{"compound": "Al2O3(0001) (α phase, clean surface)", "system": "Al atom (bonded to 2 C and Cl, and to 3 O of the surface) of intact adsorbed AlMe2Cl, areal coverage of 0.73 per square nanometer", "method": "r²SCAN+rVV10", "shortest bond length Al-C [Å]": 2.18, "longest bond length Al-C [Å]": 2.22, "bond length Al-Cl [Å]": 2.46, "shortest bond length Al-O (to the surface) [Å]": 1.86, "longest bond length Al-O (to the surface) [Å]": 1.94, "height above the adsorbate-free surface's top heavy atom [Å]": 1.1}
{"compound": "clean (100) facet of the cubic polymorph of TaN (distorted structure)", "system": "Al atom (bonded to 3 C, and to N of the surface) of intact adsorbed AlMe3, areal coverage of 0.65 per square nanometer", "method": "r²SCAN+rVV10", "remark": "the thin slab distorts; the surface is metastable, as it has a lower form", "shortest bond length Al-C [Å]": 1.97, "longest bond length Al-C [Å]": 2.04, "bond length Al-N (to the surface) [Å]": 1.91, "height above the adsorbate-free surface's top heavy atom [Å]": 1.4}
{"compound": "O-covered Mo(110) (0.50 ML, threefold sites, 2×1)", "system": "Al atom (in C2H6Al; bonded to 2 C, and to 2 O of the surface) of reacted AlMe3 (split into C2H6Al (on O) and CH3 (on Mo)), areal coverage of 0.89 per square nanometer", "method": "r²SCAN+rVV10", "remark": "other products may be lower", "shortest bond length Al-C [Å]": 1.95, "longest bond length Al-C [Å]": 1.96, "bond length Al-O (to the surface) [Å]": 1.88, "height above the adsorbate-free surface's top heavy atom [Å]": 1.5}
{"compound": "4H-SiC(0001), with one OH on each top Si atom", "system": "Al atom (bonded to 3 C, and to O of the surface) of intact adsorbed AlEt3, coverage 1.02 per nm²", "method": "r²SCAN+rVV10", "remark": "an idealized termination", "shortest bond length Al-C [Å]": 1.98, "longest bond length Al-C [Å]": 2.00, "bond length Al-O (to the surface) [Å]": 2.06, "height above the adsorbate-free surface's top heavy atom [Å]": 2.1}
{"compound": "uncovered (0001) face of ruthenium", "system": "Al atom (in C2H6Al; bonded to 2 C, and to 3 Ru of the surface) of the adsorbed product of the step AlMe3 → AlMe2* + Me*, areal coverage of 0.99 per square nanometer", "method": "r²SCAN+rVV10", "remark": "the product may have lower forms", "shortest bond length Al-C [Å]": 1.95, "longest bond length Al-C [Å]": 2.21, "shortest bond length Al-Ru (to the surface) [Å]": 2.48, "longest bond length Al-Ru (to the surface) [Å]": 2.61, "height above the adsorbate-free surface's top heavy atom [Å]": 2.0}
{"compound": "uncovered (111) face of rhodium", "system": "Al atom (bonded to 3 C, and to 3 Rh of the surface) of intact adsorbed AlMe3, areal coverage of 1.01 per square nanometer", "method": "r²SCAN+rVV10", "shortest bond length Al-C [Å]": 1.95, "longest bond length Al-C [Å]": 2.30, "shortest bond length Al-Rh (to the surface) [Å]": 2.46, "longest bond length Al-Rh (to the surface) [Å]": 2.47, "height above the adsorbate-free surface's top heavy atom [Å]": 2.0}
{"compound": "clean NiSi(010) (Pnma setting, b the shortest axis)", "system": "Al atom (bonded to 2 C and Cl, and to 2 Ni of the surface) of intact adsorbed AlMe2Cl, areal coverage of 0.89 per square nanometer", "method": "r²SCAN+rVV10", "remark": "the thin slab distorts; the surface is metastable, as it has a lower form; at best metastable, as a reacted form is lower", "shortest bond length Al-C [Å]": 1.94, "longest bond length Al-C [Å]": 2.04, "bond length Al-Cl [Å]": 2.46, "shortest bond length Al-Ni (to the surface) [Å]": 2.43, "longest bond length Al-Ni (to the surface) [Å]": 2.44, "height above the adsorbate-free surface's top heavy atom [Å]": 2.1}
{"compound": "amorphous Si3N4 with NH2 and NH surface densities of 4.3 and 4.3 nm⁻², respectively", "system": "Al atom (bonded to 3 C, and to N of the surface) of intact adsorbed AlMe3, areal coverage of 0.86 per square nanometer", "method": "r²SCAN+rVV10", "remark": "one small patch, and a learned potential made the glass; the surface is metastable, as it has a lower form", "shortest bond length Al-C [Å]": 1.98, "longest bond length Al-C [Å]": 1.99, "bond length Al-N (to the surface) [Å]": 2.04, "height above the adsorbate-free surface's top heavy atom [Å]": 0.6}